Q: What does PBEsol on r²SCAN geometries give for La on Hf's site (2.9 Å into the amorphous HfO2 from the electrode's outer plane; nearest its centre are La at 0.0 Å, O at 2.2 Å and O at 2.3 Å) in a stack of a-HfO₂/a-SiO₂ capacitor with TiN(001) top and bottom electrodes and an extra 1.7 O atoms per nm² (remark: atoms' shifts narrowly missed their lab check; one small model of the interface; includes a wider rearrangement of the stack)?
A: The initial-state N 1s binding-energy shift caused by the defect (one atom 2.8 Å from the defect's centre) is -0.01 eV, the initial-state Hf 4f binding-energy shift caused by the defect (one atom 3.2 Å from the defect's centre) is -0.22 eV, the initial-state Hf 4f binding-energy shift caused by the defect (one atom 3.3 Å from the defect's centre) is -0.29 eV, the initial-state O 1s binding-energy shift caused by the defect (one atom 3.4 Å from the defect's centre) is -0.42 eV, the initial-state Hf 4f binding-energy shift caused by the defect (one atom 3.4 Å from the defect's centre) is -0.16 eV and the initial-state O 1s binding-energy shift caused by the defect (one atom 3.5 Å from the defect's centre) is 0.03 eV.